HSE predicts that an O vacancy near the SiO2/GaN interface, polar faces of GaN (SiO2/GaN interface #2 (N-polar, (000-1)), 1.4 Å on the amorphous SiO2 side, bonded to 2 Si) (remark: one site in one model; one charge is only metastable; includes a wider rearrangement of the stack; not converged with the cell's size; this method missed its lab check; includes rebonding) has a vertical CTL from q = +1 to q = +2 with respect to the GaN VBM of 0.74 eV, an E_relax after vertical transition (+1 → +2) of 2.98 eV and a ΔQ between the relaxed geometries of charge states +2 and +1 of 14.9 amu^½ Å.
HSE gives an N vacancy near the Si3N4/GaN interface, polar faces of GaN (Si3N4/GaN interface #2 (N-polar, (000-1)), 5.3 Å on the amorphous Si3N4 side, bonded to 3 Si) (remark: one site in one model; a metastable level; includes a wider rearrangement of the stack; the defect moves or rebonds away from this site; this method missed its lab check; includes rebonding) a vertical CTL from q = +1 to q = +2 with respect to the GaN VBM of 0.29 eV, an E_relax after vertical transition (+1 → +2) of 0.85 eV and a ΔQ between the relaxed geometries of charge states +2 and +1 of 10.7 amu^½ Å.
HSE gives interstitial H near the interface of Al2O3 on GaN(0001) (0.8 Å into the GaN from interface 2, the N face, (000-1), of GaN against Al2O3, bonded to 1 N at charge +1, bonded to 3 Al at charge -1) (remark: one site in one model; one charge is only metastable; the H stays a proton, with its electrons on the stack's own atoms; this method missed its lab check; includes rebonding) a vertical CTL from q = 0 to q = +1 with respect to the GaN VBM of 2.52 eV, an E_relax after vertical transition (0 → +1) of 2.03 eV and a ΔQ between the relaxed geometries of charge states +1 and 0 of 6.0 amu^½ Å.
HSE gives an N vacancy near the interface of pseudomorphic Al0.25Ga0.75N on GaN(0001) (depth 6.2 Å in GaN, interface 2 = N-polar (000-1) GaN meeting Al0.25Ga0.75N, 4 Ga nearest neighbours) (remark: one site in one model; a metastable level; this method missed its lab check) a vertical CTL from q = +3 to q = +2 with respect to the GaN VBM of 1.43 eV, an E_relax after vertical transition (+3 → +2) of 0.94 eV, a vertical CTL from q = +2 to q = +3 with respect to the GaN VBM of -0.34 eV, an E_relax after vertical transition (+2 → +3) of 0.83 eV and a ΔQ between the relaxed geometries of charge states +3 and +2 of 3.9 amu^½ Å.